Q: What does HISS give for ScZrTe (P4/nmm)?
A: The theoretical band gap Eg is 0.00 eV.

Q: What does DFT (PBEsol) give for Y(Ca) in CaPd2Ga3 (P6/mmm) (1 in 6)?
A: The density of states N(E) averaged over approximately EF ± 0.4 eV is 0.428 states/eV per atom.

Task: estimate the optPBE-vdW result for W(Hf) (q = 0) (site 1 of 2) in Hf2WIrO8 (Cmm2) (24-atom cell).
Answer: density of states N(E) averaged over approximately EF ± 0.4 eV 0.372 states/eV per atom

Task: estimate the HSE06 hybrid DFT result for Zr2ZnAl(100) surface (I4/mmm) (8.6 Å film).
Answer: density of states N(E) averaged over approximately EF ± 0.2 eV 0.730 states/eV per atom

Task: estimate the HSE06 hybrid DFT result for La2NiCu3Si4 (P-4m2).
Answer: density of states N(E) averaged over approximately EF ± 0.4 eV 0.275 states/eV per atom

Q: What does r2SCAN meta-GGA give for Ag(Mn) (11-fold site) in Mn2Ge (P6_3/mmc) (25% Ag)?
A: The cell length a is 4.438 angstrom, the length of lattice vector c is 5.667 angstrom, the average distance from the impurity site to the 11 nearest atoms is 2.825 angstrom and the change in average atomic volume is 17.28 %.

Task: estimate the PET-OMat-S (machine-learned potential) result for Be6NiZn(11-20) surface (R-3m) (7.3 Å film).
Answer: surface energy σ 1.50 J/m2

Q: What does WC give for the (10-11) surface of Y2Pd4Sn (R-3m) (3.9 Å film)?
A: The density of states N(E) averaged over approximately EF ± 0.2 eV is 0.582 states/eV per atom.